First-principles data

r2SCAN+rVV10 gives H2 adsorbed on a full inhibitor layer of HCOOH (bound by HCOOH → CHO2* + ½ H2; 5.6 per nm²) on TiN(100) (clean surface) (simulation cell cross-section 1.78 nm²) (remark: this method missed its lab check on layers' densities and losses) an energy of molecular adsorption, with negative values meaning bound of -0.08 eV.
rev-vdW-DF2//r2SCAN+rVV10 gives MoO2Cl2 adsorbed on a full inhibitor layer of aniline (bound by aniline → C6H6N* + ½ H2; 3.9 per nm²) on bare TaN(100) (cubic, distorted) (simulation cell cross-section 1.54 nm²) (remark: not checked against measurements; its electronic state is in doubt; the adsorbed precursor is ionized, so this holds only at about one per cell; the ideal slab's distortion is peculiar to this cell) an energy of molecular adsorption, with negative values meaning bound of -1.13 eV.
HSE06-D3(BJ)//r2SCAN+rVV10 predicts that dicarbonyl(methylcyclopentadienyl)(nitrosyl)molybdenum adsorbed on a full inhibitor layer of (dimethylamino)trimethylsilane (bound by SiMe3(NMe2) + H* → SiC3H9* + C2H7N; 2.8 per nm²) on amorphous SiO<sub>2</sub> film surface with an areal OH density of 4.1/nm² (simulation cell cross-section 1.45 nm²) (remark: not checked against measurements; one patch of a glass that a learned potential made; the slab has a lower form) has an energy of molecular adsorption, with negative values meaning bound of -0.65 eV.
r2SCAN+rVV10 gives H2O adsorbed on a full inhibitor layer of (diethylamino)trimethylsilane (bound by SiMe3(NEt2) → SiC7H18N* + ½ H2; 2.0 per nm²) on pristine W(110) (simulation cell cross-section 1.48 nm²) (remark: this method missed its lab check on layers' densities and losses) an energy of molecular adsorption, with negative values meaning bound of -0.32 eV.
r2SCAN+rVV10 predicts that tricarbonyl(trimethylenemethane)ruthenium adsorbed on a full inhibitor layer of ethanol (bound by EtOH + OH* → C2H5O* + H2O; 5.9 per nm²) on amorphous HfO<sub>2</sub> film surface with an areal OH density of 6.7/nm² (simulation cell cross-section 1.19 nm²) (remark: not checked against measurements; one patch of a glass that a learned potential made) has an energy of molecular adsorption, with negative values meaning bound of -0.58 eV.
r2SCAN+rVV10 gives (2,4-dimethylpentadienyl)(ethylcyclopentadienyl)ruthenium adsorbed on a full inhibitor layer of 3-hexyne (bound by hexyne → C6H9* + ½ H2; 2.7 per nm²), less one molecule per cell, on pristine Cu(111) (simulation cell cross-section 1.48 nm²) (remark: not checked against measurements) an energy of molecular adsorption, with negative values meaning bound of -0.95 eV.
r2SCAN+rVV10 predicts that Co(CO)3(NO) adsorbed on bare Ru(0001) (1.01 nm² cell) has an energy of molecular adsorption, with negative values meaning bound of -4.16 eV.
rev-vdW-DF2//r2SCAN+rVV10 predicts that Mo(C6H6)2 adsorbed on a full inhibitor layer of acetylacetone (enol) (bound by Hacac + NH2* → C5H7O2* + NH3; 3.4 per nm²) on amorphous Si3N4 with 4.3 NH2 and 4.3 NH per nm² (1.16 nm² cell) (remark: not checked against measurements; a structure isn't fully relaxed; one patch of a glass that a learned potential made; the slab has a lower form) has an energy of molecular adsorption, with negative values meaning bound of -0.55 eV.
optB88-vdW//r2SCAN+rVV10 gives H2 adsorbed on Cu2O(100) with 5.6 bridging OH per nm² (a model of copper's native oxide), carrying the product of O-H* + Mo(NtBu)2(NMe2)2 → O-Mo(NtBu)2(NMe2)* + HNMe2 (simulation cell cross-section 1.43 nm²) (remark: not checked against measurements) an energy of molecular adsorption, with negative values meaning bound of -0.12 eV.
r2SCAN+rVV10 predicts that H2 adsorbed on amorphous MoO<sub>3</sub> with 4.1 OH/nm² (native-oxide model for Mo) after O-H* + MoO<sub>2</sub>Br<sub>2</sub> → O-MoO<sub>2</sub>Br* + HBr (simulation cell cross-section 1.46 nm²) (remark: not checked against measurements; one patch of a glass that a learned potential made; the precursor's own reaction is doubtful) has an energy of molecular adsorption, with negative values meaning bound of -0.07 eV.
optB88-vdW//r2SCAN+rVV10 predicts that H2 adsorbed on a full inhibitor layer of trimethylamine (bound by NMe3 → C3H8N* + ½ H2; 3.3 per nm²) on bare Mo(110) (1.54 nm² cell) (remark: r2SCAN+rVV10 missed its lab check on layers' densities and losses) has an energy of molecular adsorption, with negative values meaning bound of -0.13 eV.
r2SCAN+rVV10 gives MoCl5 adsorbed on a full inhibitor layer of ethanol (bound by EtOH → C2H5O* + ½ H2; 5.4 per nm²) on pristine Co(0001) (simulation cell cross-section 1.47 nm²) (remark: not checked against measurements; it binds more strongly between the inhibitors; the adsorbed precursor is ionized, so this holds only at about one per cell) an energy of molecular adsorption, with negative values meaning bound of -1.90 eV.
HSE06-D3(BJ)//r2SCAN+rVV10 predicts that H2 adsorbed on amorphous Ta<sub>2</sub>O<sub>5</sub> with 4.7 OH/nm² after Mo(cht)(CO)<sub>3</sub> → Mo(cht)(CO)<sub>2</sub>* + CO (simulation cell cross-section 1.27 nm²) (remark: not checked against measurements; one patch of a glass that a learned potential made; the slab has a lower form) has an energy of molecular adsorption, with negative values meaning bound of -0.15 eV.
rev-vdW-DF2//r2SCAN+rVV10 gives tetrakis(dimethylamido)hafnium adsorbed on a full inhibitor layer of butylphosphonic acid (bound by BuPO3H2 → PC4H10O3* + ½ H2; 4.8 per nm²), less one molecule per cell, on pristine Pt(111) (simulation cell cross-section 1.67 nm²) (remark: not checked against measurements; the reference layer relaxed to a lower form) an energy of molecular adsorption, with negative values meaning bound of -1.19 eV.
r2SCAN+rVV10 gives tetrakis(dimethylamido)hafnium adsorbed on a full inhibitor layer of butanethiol (bound by BuSH + OH* → C4H9S* + H2O; 5.8 per nm²), less one molecule per cell, on hydroxylated hexagonal La<sub>2</sub>O<sub>3</sub>(0001) (10.0 OH/nm²) (simulation cell cross-section 1.20 nm²) (remark: not checked against measurements; the slab has a lower form; the surface has many forms, and lower ones may exist) an energy of molecular adsorption, with negative values meaning bound of -0.74 eV.
r2SCAN+rVV10 predicts that RuO4 adsorbed on bare Rh(111) (0.99 nm² cell) (remark: a bond of the adsorbed molecule is much longer than in the gas; r2SCAN+rVV10's magnetism here may be an artefact) has an energy of molecular adsorption, with negative values meaning bound of -3.52 eV.
r2SCAN+rVV10 gives MoCl5 adsorbed on a full inhibitor layer of 3-hexyne (bound by hexyne → C6H10*; 0.6 per nm²) on disordered RuO2 layer on Ru(0001), with 3.8 OH per nm² (a model of ruthenium's native oxide) (1.57 nm² cell) (remark: not checked against measurements; its electronic state is in doubt; one patch of a glass that a learned potential made) an energy of molecular adsorption, with negative values meaning bound of -2.24 eV.
rev-vdW-DF2//r2SCAN+rVV10 gives bis(ethylcyclopentadienyl)ruthenium adsorbed on a full inhibitor layer of (dimethylamino)trimethylsilane (bound by SiMe3(NMe2) → SiC4H12N* + CH3*; 1.1 per nm²) on clean WC(0001) (W-terminated) (simulation cell cross-section 0.88 nm²) (remark: not checked against measurements; crowded by its periodic images) an energy of molecular adsorption, with negative values meaning bound of -0.86 eV.